TaMoS₄, free-standing 2D crystal, biaxial strain ε∥ = +3% | PBE | average DOS within approximately ±0.2 eV of the Fermi level: 0.406 states/eV per atom | E_strained − E_unstrained: 25.09 meV per atom | average in-plane stress (tensile positive): 4.136 N/m